Crystal, Case, Functional, Remark, Breaking C-H bond distance at the TS [Å], "Rigid-slab imaginary frequency at the first-order saddle point, given as a positive number [cm⁻¹]", Transition-state net Bader charge of the adsorbate [e], ZPE(TS) − ZPE(reactant state) [eV]
reaction MoCp2Cl2* → Mo(cyclo[CCHCHCHCH])CpCl2* + H* on Mo(110) precovered with 11.4 O per nm², 1.75 nm² cell, rev-vdW-DF2, "the layer has a lower arrangement that the search missed; the layer rearranges into a higher form than its reference, and a lower one may exist", 1.50, 947, -0.25, -0.16
the reaction HCN* → CN* + H* on Pt(111), -, rev-vdW-DF2, -, 1.35, 571, -0.31, -0.16
reaction Ir(MeCp)* → Ir(cyclo[C(CH2)CHCHCHCH])* + H* on Ir(100), -, rev-vdW-DF2, "the barrier may be too low, as DFT didn't follow the whole path", 1.41, 671, -0.15, -0.17
CHCCHCHCHCC* → CCCHCHCHCC* + H* on Rh(100), -, rev-vdW-DF2, -, 1.58, 798, -0.88, -0.14